When the Pt adatom defect in free-standing monolayer GaSe is calculated with HSE06 (remark: the same atoms are lower as another defect; a charge is only barely stable; such values missed their lab check), the ε(+/0) − Ev is 0.11 eV, the Ec − ε(+/0) is 2.74 eV and the vacuum-aligned ε(+1/0) is -6.21 eV.

We ran BEEF-vdW on rev-vdW-DF2 geometries on an ordered monolayer of the alkyne C10H18 (R-C≡CH → RCC* + ½ H2, R = octyl) on clean Ag(111) (remark: this kind of calculation missed its lab check) and found that its energetically most favorable coverage on a per-molecule basis (out of 3.97, 4.63 and 5.56) is 5.56 molecules/nm².